First-principles data

| compound | space group | method | V/N [Å3/atom] |
|---|---|---|---|
| Li2Zn3Al | R-3m | r²SCAN | 15.8 |